free-standing (210) slab of antipolar orthorhombic (Pbca) Hf₀.₅Zr₀.₅O₂ with 7 cation layers, indices based on a 10.0 × 5.2 × 5.1 Å unit cell, layered Hf/Zr ordering, bare surfaces / r2SCAN+rVV10 (remark: not checked against measurements) / mean Bader charge of the cations in cation layer 7 from the higher-vacuum-level face 2.58 e
bare anatase TiO2(101), ordered monolayer of the carboxylic acid C5H10O2 (R-COOH → RCOO* + H*, R = butyl, H* on a surface anion) / optB88-vdW on rev-vdW-DF2 geometries (remark: not checked against measurements; a small difference, which magnifies errors; at one density or more, protons moved, so the layer isn't quite the equation's product) / incremental reaction energy per added molecule (3.45 → 5.17 nm⁻², negative if exothermic) -1.6 eV
corundum (Al₂O₃), vacancy–Si defect pair (VAl–SiAl), charge -1, spin 1/2, about C1 symmetry, nucleus: Al with 6 O at 1.86 to 1.94 Å, 1.89 Å from the atom with the most spin / hybrid DFT (HSE06) (remark: the isotropic part lacks core polarization) / aluminum-27 A-tensor principal value closest to zero -17.3 MHz / intermediate-magnitude principal component of A(²⁷Al) -20.5 MHz / ²⁷Al principal hyperfine constant Aii (largest in magnitude) -20.8 MHz
amorphous In-Ga-Zn oxide (In:Ga:Zn = 4:2:3), O atom (bonded to 2 In, 1 Ga and 1 Zn; 3.61 Å from the defect) at an O vacancy holding one H (charge +1; as H on metal; the missing O was bonded to 1 In, 1 Ga and 2 Zn; nearest metals Zn at 1.8 Å, Zn at 2.1 Å, In at 2.5 Å, Ga at 2.9 Å and Zn at 3.4 Å) / DFT (r2SCAN) (remark: not checked against measurements; a learned potential made the glass; without the cell's charged background, about 0.2 eV higher per unit of positive charge; with the core hole its sign may differ) / initial-state O 1s binding energy relative to the average for oxygen in the defect-free film 0.48 eV / initial-state oxygen 1s core-electron binding energy minus that of the same atom without the defect -0.09 eV
Hdmap adsorbed on Ni/Si-terminated NiSi(010) (axes b < a < c), Hdmap: 1-dimethylamino-2-propanol / RPBE//rev-vdW-DF2 (remark: the same calculation in rev-vdW-DF2 missed its lab check) / chemisorption or physisorption energy (negative if bound) 0.10 eV / reaction energy of formation from gaseous CH₄, H₂O, NH₃ and H₂ 5.73 eV
BH₃ adsorbed on Cl-precovered Rh(111) with 7.0 Cl atoms per nm², slab area 1.01 × 10⁻¹⁴ cm² per cell / r2SCAN+rVV10//rev-vdW-DF2 (remark: the same calculation in rev-vdW-DF2 missed its lab check on clean surfaces; the slab's lower magnetic state isn't used) / chemisorption or physisorption energy (negative if bound) -1.63 eV / weakening of adsorption relative to the clean surface (positive if weaker) 1.42 eV
reaction H2* + Cl* → HCl* + H* on Si-terminated MnP-type RhSi(011) (axes b < a < c) / RPBE//rev-vdW-DF2 (remark: not checked against measurements) / reaction energy with each species adsorbed separately 0.87 eV
dissociative attachment process e + IrOF → O + IrF⁻ in the gas phase / B2GP-PLYP-D3(BJ)//ωB97X-D3(BJ) (remark: not checked against measurements) / thermochemical threshold at 0 K 4.41 eV
3C polytype of SiC (F-43m) with nitrogen substituting for 3.12% of the carbon at a dopant density of 1.5×10²¹ cm⁻³, periodically doped with neutral impurities, r2SCAN cell parameters from before doping, excluding SOC / HSE06 on r2SCAN geometries (remark: not checked against measurements) / EF relative to the CB edge 0.642 eV
Pt₂Al₃ (No. 164), vacancy on the Pt sublattice (VPt) / PBEsol + dilute-defect thermodynamics (remark: the same calculation in r2SCAN missed its lab check on diffusion in compounds) / Arrhenius formation energy at 300 °C at exact stoichiometry 1.52 eV / effective formation energy at 300 °C with 0.2 at.% excess Al 0.51 eV / effective formation energy at 300 °C with 0.2 at.% excess Pt 2.73 eV
BaAu2In2 (Pnma), r2SCAN structure, axes b < a < c / LAK / G/A (ballistic) across (111) 0.439 ×10¹⁵ S/m²
SnO₂ (P42/mnm) at a substitutional H doping level of 8.6×10²⁰/cm³ (1.56% of O positions), periodically doped with neutral impurities, r2SCAN cell parameters from before doping, excluding SOC / LAK on r2SCAN geometries (remark: not checked against measurements) / electron–dopant scattering potential (rms matrix element × cell volume) for states 0.66 Å⁻¹ apart and 1.28 eV from the band edge 190 eV Å³
ZrO₂ (polar orthorhombic, No. 29) doped with Sc and V on 3.12% and 3.12% of the cation sites respectively, unstressed, disorder represented by a single Zr₃₀ScVO₆₄ quasirandom cell / DFT (LDA) (remark: not checked against measurements) / ⟨ε∞⟩ 5.63
NH₂/NH-terminated amorphous Si₃N₄ (4.3 NH₂/nm², 4.3 NH/nm²), dichlorobis(cyclopentadienyl)hafnium adsorbed on a full inhibitor layer of acetic acid (bound by AcOH + NH2* → C2H3O2* + NH3; 4.3 per nm²), 1.16 nm² of surface per supercell / r2SCAN+rVV10 (remark: not checked against measurements; one patch of a glass that a learned potential made; the slab has a lower form) / energy change on adsorption of the intact molecule (negative if bound) -0.92 eV
a-InGaZnO₄ at a low density of 4.75 g/cm³, O atom (bonded to 2 In and 1 Ga; 3.24 Å from the defect) at interstitial H (charge -1; as a hydroxyl; nearest metals Zn at 2.6 Å, In at 2.7 Å, Ga at 2.7 Å, Zn at 2.8 Å and Ga at 2.9 Å) / HSE06 on r2SCAN geometries (remark: such values missed their lab check; a learned potential made the glass; metals trap two of the electrons, and in HSE06 such forms are almost never as stable as charge +1; includes a lasting rearrangement of the glass) / ¹⁷O C_Q 4.72 MHz
Ru (0001), bare, HfCl4 adsorbed on a full inhibitor layer of CF3COOH (bound by CF3COOH → C2O2F3* + ½ H2; 6.3 per nm²), 1.57 nm² of surface per supercell / r2SCAN+rVV10 (remark: not checked against measurements) / energy change on adsorption of the intact molecule (negative if bound) -0.35 eV
m-HfO₂(001) on a-SiO₂, O vacancy (charge 0; 3.5 Å into the amorphous SiO2 from the interface; nearest its centre are Si at 1.4 Å, Si at 1.6 Å and O at 2.3 Å) in a stack / PBEsol on HSE06 geometries (remark: atoms' shifts narrowly missed their lab check; one small model of the interface) / defect-induced O 1s BE shift in the initial-state approximation (one atom, 3.9 Å from the defect center) -0.04 eV / initial-state ΔBE(Si 2p) due to the defect (avg. of 2 atoms, 4.1 Å from defect center) -0.04 eV / defect-induced O 1s BE shift in the initial-state approximation (one atom, 4.1 Å from the defect center) 0.05 eV / defect-induced O 1s BE shift in the initial-state approximation (one atom, 4.3 Å from the defect center) 0.02 eV
the reaction CH2NH2* → CHNH2* + H* on Si-terminated hexagonal MoSi2(10-11) / harmonic transition-state theory on rev-vdW-DF2 (remark: this method missed its lab check on barriers; the surface itself rearranges) / log10(k1/s⁻¹), forward step, T = 200 °C 6.1 / log10(k1/s⁻¹), forward step, T = 300 °C 7.3 / log10(k1/s⁻¹), forward step, T = 400 °C 8.2
gaseous TeOF2, name: difluorooxotellurium / binary-encounter-Bethe (BEB) theory on Hartree-Fock orbitals with an ωB97M-V threshold (remark: not checked against measurements) / electron-impact TICS at 12 eV 0.0365 Å² / electron-impact TICS at 15 eV 0.369 Å² / electron-impact TICS at 20 eV 1.30 Å² / electron-impact TICS at 30 eV 3.40 Å² / electron-impact TICS at 50 eV 5.57 Å² / electron-impact TICS at 70 eV 6.41 Å²
hexagonal GaN, nitrogen–gallium divacancy (VN–VGa), charge -1, spin 1/2, about C1 symmetry, nucleus: Ga with 4 N at 1.85 to 1.98 Å, 3.87 Å from the atom with the most spin / PBEsol on HSE06 geometries (remark: the isotropic part lacks core polarization) / isotropic hyperfine parameter a(⁶⁹Ga) -20.5 MHz / axial hyperfine coupling constant b of ⁶⁹Ga (with A∥ = a + 2b) 0.08 MHz
tetragonal (P42/nmc) ZrO2 with Y on 3.12% of the cation sites and V on 3.12% of the cation sites, stress-free, one quasi-random Zr30YVO64 cell / r2SCAN+rVV10 / cell volume per cation 33.67 Å3
amorphous In-Ga oxide (In:Ga = 1:2), Ga atom (bonded to 4 O; 3.30 Å from the defect) (the higher in coupling of 2 such) at an O vacancy (charge +2; the missing O was bonded to 4 Ga; nearest metals Ga at 2.1 Å, Ga at 2.1 Å, Ga at 2.1 Å, Ga at 2.2 Å and Ga at 3.3 Å) / DFT (r2SCAN) (remark: such values missed their lab check; a learned potential made the glass; the sign means little, as η is near 1) / ⁷¹Ga quadrupole coupling constant (C_Q) 8.2 MHz / asymmetry parameter η of the electric field gradient tensor 0.90
asymmetric 61.9° grain boundary (1 -5 5)/(-7 -1 1) (Σ17) in CsCl-type IrAl / DFT-PBEsol (remark: not checked against measurements) / EGB 1.6 J/m2
gaseous Nb(OH)⁺, cation of: hydroxoniobium / ωB97M-V//ωB97X-D3(BJ) / lowest-energy spin multiplicity 4
aqueous species Ga(H₃SiO₄)₂(H₂O)₄⁺, octahedral, singlet, ligand bound by 2 O, protonated at O ×6; ligand, in any protonation state: silicate / B3LYP-D4/C-PCM with no outer waters / length of the gallium–oxygen bond to the ligand 1.882 angstrom / shortest Ga–Ow bond distance 2.069 angstrom / Ga–H2O bond length (max) 2.081 angstrom
hydrogen-containing amorphous carbon (36 at.% H, cell formula C₉₆H₅₄), one Ne atom, bottleneck of a single cell, C26 ring, center 1.43 Å from nearest unperturbed host atom, min. contact Ne–H 1.92 Å / r2SCAN+rVV10 (remark: not checked against measurements; the glass is a bond-switching model) / permeation energy barrier ΔE_perm (top of the easiest pathway through the glass, with the free gas as zero) 0.95 eV / percolation barrier for diffusion through the glass, measured from the deepest site 1.09 eV / change in the permeation barrier due to zero-point motion 0.04 eV
cubic BAs (F-43m), In on B's site, neutral, 1e20 defects/cm³, 300 K, relaxation-time approximation / r2SCAN + T-matrix and Boltzmann transport (remark: this method missed its lab check) / phonon frequency at 50% thermal conductivity accumulation 4.0 THz / MFP below which phonons contribute 50% of the lattice thermal conductivity 180 nm
Ir(111), with a quarter layer of O in fcc hollows (2×2), C atom (bonded to 2 H and 2 C; one of 2 alike) of intact adsorbed (1,3-cyclohexadiene)(methylcyclopentadienyl)iridium, coverage 0.98 per nm² / r2SCAN ΔSCF on r2SCAN+rVV10 geometries (remark: its lab check passed, but had no case like this; the hole is probably overscreened in this small cell) / C 1s XPS peak position on a Fermi-referenced binding-energy scale calibrated with one measured line 284.44 eV
the gas-phase reaction SiH2Br2 + H2O → SiH2Br(OH) + HBr / transition-state theory on CCSD(T)//PBE0-D3(BJ) (remark: not checked against measurements; the barrier from the reactants' complex may be much higher) / log10(k′/s⁻¹), with k′ the pseudo-first-order rate constant at 100 Pa co-reactant and 200 °C -3.6 / log10(k′/s⁻¹), with k′ the pseudo-first-order rate constant at 100 Pa co-reactant and 300 °C -2.5 / log10(k′/s⁻¹), with k′ the pseudo-first-order rate constant at 100 Pa co-reactant and 400 °C -1.7
O diffusion along the Σ13 (510)[001] symmetric tilt grain boundary in bcc Mo / RPBE (remark: the same calculation in r2SCAN missed its lab check) / segregation energy, E_seg, with respect to the most stable bulk site in Mo (negative for attraction) -2.52 eV
polar Pca2₁ phase of HfO₂ with 3.12 cat.% Sr and compensating vacancies on 1.56% of O sites, (111) thin film, in-plane biaxial strain +3%, one Hf₃₁SrO₆₃ quasirandom supercell, homogeneous ferroelectric switching along the Pbcm path in which O²⁻ penetrates the cation planes / r2SCAN+rVV10 / V/N_cation at the transition state 33.99 Å3 / calculated bandgap (at the transition state) 3.98 eV
amorphous-phase Ga₂O₃, Ga atom (bonded to 6 O; 3.85 Å from the defect) at an O vacancy (charge 0; the missing O was bonded to 4 Ga; nearest metals Ga at 1.4 Å, Ga at 2.0 Å, Ga at 2.1 Å, Ga at 2.2 Å and Ga at 3.4 Å) / LAK on r2SCAN geometries (remark: such values missed their lab check; a learned potential made the glass) / ⁷¹Ga quadrupole coupling constant (C_Q) -10.9 MHz